Computed values

[PBEsol+SOC] TiMo (Cmmm), at 16 gigapascals: density of states at the Fermi level = 1.052 states/eV per atom, mean Fermi velocity = 4.867 10⁵ m/s
[HSEsol] CuScCl4 (P2/m), cell parameters taken from CuInCl4: calculated band gap = 2.16 eV
[r2SCAN] ordered Mg0.5Cd0.25Zn0.25O (C2/m), +2% equibiaxial strain in (100): volume = 10.8 Å³ per atom
[PBE+U] YMnGe2O7 (Cmme): lattice constant a = 7.927 Å, lattice constant b = 13.43 Å, lattice constant c = 4.815 Å